Calculations on Cr8FeMg3O16 (P1) with r²SCAN+U shifted to the HSE06 gap yield an onset of direct absorption at 1 per μm of 3.27 eV, a theoretical onset above band gap of 0.03 eV, an onset of direct absorption at 10 per μm of 4.55 eV, a direct absorption at 589 nm of 0.00 per μm and an efficiency of an ideal solar cell 0.5 μm thick by direct absorption of 2.3 %.
Calculations on AgGdRbTe3 (Cmcm) with r²SCAN+rVV10 yield an energy of formation of -1.06 eV per atom.